Calculated properties

With HSE06@PBE, we obtain for Ge₂BiSb₃Te₈ [Pm] (+1.5% biaxial strain in the (001) plane, other dimensions held) (remark: doubtful: the step to a band edge, which was taken from another method's bands, may not hold here) a calculated smallest direct gap of 0.434 eV.
With HSEsol, we obtain for YScGa6N8 [C2/m] a calculated smallest direct gap of 1.151 eV.
With TPSS, we obtain for GeSi₃O₈ [Cmmm] (+1.6% biaxial strain in the (001) plane) a calculated smallest direct gap of 3.603 eV.
Calculations on a sheet of InSe with PBE+D3(BJ) yield a calculated smallest direct gap of 1.773 eV.
Calculations on ZnSiO₃ [Ibam] (started as Ibam) with GGA-PBEsol yield a calculated smallest direct gap of 3.596 eV.
With r2SCAN+D3(BJ), we obtain for ZnSnCSe [I2₁2₁2₁] (+1.5% uniaxial strain along [010]) a calculated smallest direct gap of 0.367 eV.
Calculations on Te₂Se₇ [P1] with GGA-PBEsol yield a calculated smallest direct gap of 0.199 eV.
With HSE06@PBE, we obtain for GeSi₃ [P2/m] (+2.4% biaxial strain in the (001) plane, other dimensions held) (remark: doubtful: a single step from semilocal orbitals may not be sound here) a calculated smallest direct gap of 0.724 eV.